We ran PBE+D3(BJ) on WMo2Se6 (Cm, #8) and found that its reciprocal of the direction-averaged inverse hole effective mass is 0.865 m_e. When In4Te2SeS (Cm, #8) is calculated with r2SCAN+D3(BJ), the reciprocal of the direction-averaged inverse hole effective mass is 0.214 m_e. We ran PBE+D3(BJ) on WMoS3Se (Cm) and found that its reciprocal of the direction-averaged inverse hole effective mass is 0.741 m_e. We ran DFT (PBE) on Na2LiS3 (Amm2, #38) and found that its reciprocal of the direction-averaged inverse hole effective mass is 0.914 m_e. When SnGeSi2O8 (P1, #1) is calculated with PW91 (remark: doubtful), the reciprocal of the direction-averaged inverse hole effective mass is 2.091 m_e. We ran PBE+D3 on Ag3In2BiO6 (C2/m) and found that its reciprocal of the direction-averaged inverse hole effective mass is 1.672 m_e, its GH is 21.50 GPa, its Young's modulus (Voigt–Reuss–Hill average) is 60.38 GPa, its frequency of the highest optical mode at Γ in the computed cell is 559.1 cm⁻¹, its ΔH_mix relative to AgInO2 (R-3m) and AgBiO2 (R-3m) is -11.98 meV atom⁻¹ and its Poisson's ratio (Voigt–Reuss–Hill average) is 0.404. We ran DFT (PBEsol) on Al2InF9 (P-3m1, #164) (remark: doubtful) and found that its reciprocal of the direction-averaged inverse hole effective mass is 2.574 m_e. When a nanosheet of rhombohedral MoS2 (2 layers) is calculated with PBE+D3(BJ), the reciprocal of the direction-averaged inverse hole effective mass is 0.961 m_e. We ran DFT (PBE) on ordered W0.5Mo0.5Te2 (Pmmn, #59) (remark: doubtful) and found that its reciprocal of the direction-averaged inverse hole effective mass is 0.603 m_e. We ran SCAN on Hf2SiGeO8 (Immm, #71) and found that its reciprocal of the direction-averaged inverse hole effective mass is 1.693 m_e. We ran DFT (PBEsol) on Ba2TiSnO6 (Fm-3m, #225) (remark: doubtful) and found that its reciprocal of the direction-averaged inverse hole effective mass is 1.058 m_e. We ran PBE+D3(BJ) on a nanosheet of ordered HfS1.5Se0.5 (Cm, #8) (2 layers) and found that its reciprocal of the direction-averaged inverse hole effective mass is 0.221 m_e. When ordered W0.5Mo0.5Se2 (Pmma, #51) is calculated with PBE+D3(BJ), the reciprocal of the direction-averaged inverse hole effective mass is 0.904 m_e. We ran GLLB-SC on Mo4S3TeSe4 (Pm) and found that its reciprocal of the direction-averaged inverse hole effective mass is 1.149 m_e. When Cd6Hg2MgZnSe10 (P1) is calculated with r2SCAN meta-GGA, the reciprocal of the direction-averaged inverse hole effective mass is 0.232 m_e and the ΔH_mix relative to Cd3HgZnSe5 (Cm) and Cd3HgMgSe5 (Cm) is 0.017 meV atom⁻¹. We ran PBE+D3(BJ) on a nanosheet of beta-GaS (P63/mmc, #194) (3 layers) and found that its reciprocal of the direction-averaged inverse hole effective mass is 5.169 m_e.